GGA-PBEsol run on CaZrSb (P4/nmm, tetragonal) finished: ΔHf = -0.83 eV atom⁻¹
r2SCAN+SOC run on RhAgCu2 (Pmm2, orthorhombic) finished: average DOS within approximately ±0.2 eV of the Fermi level = 0.736 states/eV per atom, mean Fermi speed = 3.481 10⁵ m/s
PET-OMat-S (machine-learned potential) run on InGa5As5Sb (P3m1, trigonal) (remark: without LO-TO splitting) finished: maximum zone-center phonon frequency (no LO-TO splitting) = 248 1/cm
SevenNet-l3i5 (machine-learned potential) run on Sc2SbBi (P63/mmc) finished: polycrystalline shear modulus in the Voigt-Reuss-Hill approximation = 20.06 GPa, E_Hill = 53.65 GPa, elastic constant C11 = 68.53 GPa, elastic constant C12 = 40.57 GPa, elastic constant C13 = 51.16 GPa, elastic constant C33 = 79.16 GPa